First-principles data

The recoil ejection of SiI from the surface of I-modified H-Si(111) (originally one H on each top Si, 0.9 I/nm² in place of H) (30.81 eV of recoil energy imparted along the outward normal to the entire SiI moiety, attached via 3 Si–Si bonds with its Si lying 2.49 Å beneath the topmost atom, 1.15 nm² simulation cell, 0 K, single run) was studied in r²SCAN molecular dynamics, where its displacement of the most displaced slab atom as the departing SiI clears the surface equals 0.41 Å.
Within r²SCAN molecular dynamics, the recoil ejection of AsS from the surface of GaAs(100)-(2×2), ending in As-S pairs (kick along the outward normal to the group AsS as a whole with ligands that it shared with its neighbours, which has 2 As-Ga and 2 S-Ga bonds to the surface and whose As is outermost, 1.28 nm² cell at 0 K, one trajectory after a recoil of 7.787 eV) is found to have a displacement of the most displaced slab atom as the departing AsS clears the surface of 0.78 Å.
The recoil ejection of MoBr from the surface of initially adsorbate-free Mo(110) slab with Br added at an areal density of 7.2 nm⁻² (whole MoBr group kicked away from the surface along its normal, ligands shared with neighbours included, 10 Mo-Mo, 1 Mo-Br and 2 Br-Mo surface bonds, Mo 2.07 Å below the topmost atom, 0.84 nm² slab cell at 0 K, single trajectory, 11.04 eV recoil) was studied in r²SCAN molecular dynamics, where its displacement of the most displaced slab atom as the departing MoBr clears the surface equals 2.78 Å.